DFT results

Crystal	Case	Functional	Energy relative to the unstrained cell [meV/atom]	Uniaxial stress, positive in tension [GPa]
brookite TiO2	+0.75% uniaxial strain parallel to [100]	PET-MAD-S 1.6+D3(BJ) (machine-learned potential)	0.351	1.426